Calculated properties

We ran r2SCAN+rVV10 on the reaction Si-O + NH3 → Si-NH2 + H-O of one molecule with one Si-O bond in Al2SiO5 in the amorphous state (at one 1.57 Å bond picked as typical, with the attacked Si bonded to 4 O, and the leaving O to 1 Si and 1 Al at an angle of 162° to the bond, with the molecule beside it, before it reacts) (remark: a learned potential made the glass; other bonds change too) and found that its Bader charge of the attacked Si is 3.22 e, its Bader charge of the leaving O is -1.64 e, its Bader charge of the molecule's N is -1.39 e and its Bader charge of the transferred H is 0.51 e.

When the reaction Si-O + HF → Si-F + H-O of one molecule with one Si-O bond in fluorosilicate glass (SiOF) with 7% F (modelled as Si36F8O68) (at one 1.63 Å bond picked for a low transition state, with the attacked Si bonded to 4 O, and the leaving O to 2 Si at an angle of 132° to the bond, with the molecule beside it, before it reacts) is calculated with r2SCAN+rVV10 (remark: the glass is a bond-switching model), the Bader charge of the attacked Si is 3.28 e, the Bader charge of the leaving O is -1.62 e, the Bader charge of the molecule's F is -0.79 e and the Bader charge of the transferred H is 0.78 e.

We ran r2SCAN+rVV10 on the reaction Si-O + HCl → Si-Cl + H-O of one molecule with one Si-O bond in amorphous SiO2 (at one 1.62 Å bond picked as typical, with the attacked Si bonded to 4 O, and the leaving O to 2 Si at an angle of 142° to the bond, at the transition state) (remark: a learned potential made the glass) and found that its Bader charge of the attacked Si is 3.18 e, its Bader charge of the leaving O is -1.52 e, its Bader charge of the molecule's Cl is -0.69 e and its Bader charge of the transferred H is 0.63 e.

We ran r2SCAN+rVV10 on the reaction Si-C + NH3 → Si-NH2 + H-C of one molecule with one Si-C bond in amorphous SiBCN network in which 8% of the atoms are hydrogen (simulation cell Si28B24N54C8H10) (at one 1.88 Å bond picked as typical, with the attacked Si bonded to 3 N and 1 C, and the leaving C to 1 B and 3 Si at angles of 77°, 99° and 115° to the bond, in the product) (remark: the glass is a bond-switching model) and found that its Bader charge of the attacked Si is 3.12 e, its Bader charge of the leaving C is -2.04 e, its Bader charge of the molecule's N is -1.66 e and its Bader charge of the transferred H is 0.05 e.

We ran r2SCAN+rVV10 on the reaction Si-N + H2O → Si-OH + H-N of one molecule with one Si-N bond in amorphous SiOCN with 11% H (modelled as Si40O40N18C10H14) (at one 1.73 Å bond picked for a low transition state, with the attacked Si bonded to 2 O, 1 N and 1 C, and the leaving N to 3 Si at angles of 107° and 135° to the bond, in the product) (remark: the glass is a bond-switching model; the attacked bond doesn't fully break) and found that its Bader charge of the attacked Si is 3.11 e, its Bader charge of the leaving N is -1.99 e, its Bader charge of the molecule's O is -1.40 e and its Bader charge of the transferred H is 0.45 e.

We ran r2SCAN+rVV10 on the reaction Si-O + HF → Si-F + H-O of one molecule with one Si-O bond in phosphosilicate glass with one P to eight Si (modelled as Si32P4O74) (at one 1.63 Å bond picked for a low transition state, with the attacked Si bonded to 4 O, and the leaving O to 2 Si at an angle of 127° to the bond, in the product) (remark: the glass is a bond-switching model) and found that its Bader charge of the attacked Si is 3.28 e, its Bader charge of the leaving O is -1.45 e, its Bader charge of the molecule's F is -0.85 e and its Bader charge of the transferred H is 0.65 e.

When the reaction Si-N + NH3 → Si-NH2 + H-N of one molecule with one Si-N bond in Si2N2O in the amorphous state (at one 1.69 Å bond picked as typical, with the attacked Si bonded to 1 O and 3 N, and the leaving N to 3 Si at angles of 90° and 156° to the bond, with the molecule beside it, before it reacts) is calculated with r2SCAN+rVV10 (remark: a learned potential made the glass), the Bader charge of the attacked Si is 3.14 e, the Bader charge of the leaving N is -2.31 e, the Bader charge of the molecule's N is -1.34 e and the Bader charge of the transferred H is 0.43 e.

We ran r2SCAN+rVV10 on the reaction Si-O + H2O → Si-OH + H-O of one molecule with one Si-O bond in amorphous Hf2Si2O5N2 (at one 1.59 Å bond picked as typical, with the attacked Si bonded to 3 O and 1 N, and the leaving O to 2 Si at an angle of 171° to the bond, in the product) (remark: a learned potential made the glass; other bonds change too; the attacked bond doesn't fully break) and found that its Bader charge of the attacked Si is 3.20 e, its Bader charge of the leaving O is -1.53 e, its Bader charge of the molecule's O is -1.42 e and its Bader charge of the transferred H is 0.64 e.